DFT results

PBEsol+SOC run on MnOsAl (P4/nmm, tetragonal) finished: electronic density of states near the Fermi level (within about 0.2 eV) = 0.884 states/eV per atom